First-principles data

[DFT (r2SCAN)] Ba2MgF6 [Fm-3m]: formation energy from the elements = -4.01 eV per atom
[DFT (r2SCAN)] GdHfRu6B4 [Pmmm]: V/N = 12.8 Å3/atom
[DFT (r2SCAN)] Li16CaMg12 [I-43m]: density = 1.18 g/cm3, energy relative to competing phases = 51 meV atom⁻¹, cohesive energy of the solid = 1.65 eV per atom, DOS at EF = 0.47 per eV per atom
[r2SCAN+U] Mn3In2O8 [C2/m]: magnetic moment = 0.00 μB/atom
[DFT (r2SCAN)] CoO2 [I4/m]: shear modulus μ = 53 GPa, elastic modulus (E) = 143 GPa
[HSEsol] K2CuRhCl6 [P4/mnc]: formation energy from the elements = -1.33 eV per atom
[DFT (r2SCAN)] GdPd4AgCd4 [P4/m]: magnetic moment = 0.72 μB/atom
[r2SCAN+rVV10] Eu(OH)Br [R3m]: magnetic moment = 1.75 μB/atom
[DFT (r2SCAN)] Na2Gd2HgO5 [P2_1/m]: magnetic moment = 0.00 μB/atom
[r2SCAN+rVV10] MgScTa2N5 [Cm]: V/N = 11.7 Å3/atom
[DFT (PBEsol)] La3Y4Th4 [I4/mmm] (remark: metallic, and in good metals electrons carry most of the heat): Debye velocity vD = 1.96 km/s, longitudinal sound velocity along the fastest direction = 3.33 km/s, lowest elastic wave velocity along any direction = 1.39 km/s, acoustic impedance Z (polycrystal) = 25.0 MRayl, amorphous limit of the lattice thermal conductivity at 300 K from the Cahill model = 0.36 W/(m K)
[DFT (r2SCAN)] CsAgPO4 [Cmme]: V/N = 17.5 Å3/atom
[DFT (r2SCAN)] Ca11N8 [P-1]: density = 2.58 g/cm3, energy relative to competing phases = 151 meV atom⁻¹, cohesive energy of the solid = 4.00 eV per atom
[DFT (r2SCAN)] Ca3Ta2O8 [P1]: magnetic moment = 0.00 μB/atom
[DFT (r2SCAN)] Ti4N5 [Cmcm]: density = 4.94 g/cm3, energy relative to competing phases = 38 meV atom⁻¹, cohesive energy of the solid = 6.45 eV per atom, DOS at EF = 0.24 per eV per atom
[DFT (r2SCAN)] U4BeSi3 [I4/mcm]: maximum magnetic moment on an individual atom = 1.76 μB, μ0M = 0.00 T, magnitude of the spin polarization at the Fermi level = 0.0 %, FM stabilisation energy against the most favourable competing order = -27 meV per magnetic atom
[r2SCAN+rVV10] Sn5O6 [P2_1/c]: density = 6.05 g/cm3, energy relative to competing phases = 39 meV atom⁻¹, cohesive energy of the solid = 4.69 eV per atom
[r2SCAN+rVV10] B-Gd2O3: density = 8.42 g/cm3, energy relative to competing phases = 7 meV atom⁻¹, cohesive energy of the solid = 7.19 eV per atom [experimental value: density 8220 kg/m³ (monoclinic)]
[DFT (r2SCAN)] Y2Pt2HgPb2 [P-4m2]: magnetic moment = 0.00 μB/atom
[r2SCAN+rVV10] CrMoBr6 [P4_2/m]: density = 4.48 g/cm3, energy relative to competing phases = 41 meV atom⁻¹, cohesive energy of the solid = 3.21 eV per atom
[DFT (r2SCAN)] La2MnO2Se2 [Ibam]: formation energy from the elements = -2.72 eV per atom
[r2SCAN+rVV10] LiAl(CN2)2 [C2/m]: V/N = 9.6 Å3/atom
[r2SCAN+rVV10] AgZnF4 [P21/c]: spin polarisation of the current along its most favourable direction = 0.0 %, maximum altermagnetic spin splitting = 0.00 eV, average altermagnetic (AM) splitting of opposite-spin bands = 0.000 eV, energy of the lowest non-altermagnetic order relative to the lowest altermagnetic order = -1.2 meV per magnetic atom
[DFT (PBE)] ordered MgTe0.5S0.5 [Cmmm]: formation energy from the elements = -1.11 eV per atom
[r2SCAN+D4] LiOH·H2O [P2]: formation energy from the elements = -1.27 eV per atom [experimental value: LiOH(H2O) (C2/m): formation enthalpy -188.77 kcal/mol (single crystal, 298 K)]
[DFT (r2SCAN)] LuSc3(BO3)4 [R32]: magnetic moment = 0.00 μB/atom
[AFQMC on cohesion (against r2SCAN)] LiAs [P21/c]: AFQMC correction to the cohesive energy = 0.05 eV per atom
[DFT (r2SCAN)] NaNi2Se2 [I4/mmm]: density = 5.38 g/cm3, energy relative to competing phases = 52 meV atom⁻¹, cohesive energy of the solid = 3.63 eV per atom, DOS at EF = 0.46 per eV per atom
[PBEsol, quasi-harmonic to first order] CsCuS [Cmcm]: direction-averaged linear CTE at 300 K from PBEsol = 28.6 10⁻⁶/K, GGA-PBEsol mean Grüneisen coefficient at 300 K = 1.21, PBEsol thermal pressure coefficient at 300 K = 1.45 MPa/K
[r2SCAN+rVV10] Rb2KYBr6 [P21/c]: V/N = 34.9 Å3/atom
[DFT (r2SCAN)] B2 OsAl: V/N = 13.5 Å3/atom
[DFT (r2SCAN)] Tl2OsSbO6 [Imm2]: V/N = 14.5 Å3/atom